Simulation summary

* BaPuF6 in Fm-3m: r2SCAN NN Pu–F separation 2.15 Å, NN Ba–F separation 2.59 Å